Q: What does ωB97X-D3(BJ) give for the gas-phase reaction Al(CH3CH(CH3)O)(CH3)2 + SiH(NH2)3 → AlH(CH3)2 + Si(NH2)3(OCH(CH3)2) (second reactant: a molecular model of a hydride on nitride; surface modeled: silicon nitride)?
A: The reacting Al-O bond length in reactant 1 is 1.70 Å, the Mayer bond index for the Al-O bond that reacts in the first reactant is 1.14, the Al partial charge in the first reactant (Hirshfeld scheme) is 0.61 e, the Si–H interatomic distance for the bond undergoing reaction in the second reactant is 1.49 Å, the Mayer bond order in reactant 2 of the Si–H bond involved in the reaction is 0.95 and the q(Si) (Hirshfeld, second reactant) is 0.42 e.